First-principles data

Ni3Al2Si (P-3m1), hydrogen in an interstitial position (H_i) | PBEsol | H binding energy (one added atom) -0.81 eV | relaxation volume of one H interstitial 3.8 Å³ | difference in total cell magnetic moment (with minus without one interstitial H atom) 0.00 μB
Cr4Sb2O9 (C2/c) | r2SCAN+U | V/N 12.0 Å^3/atom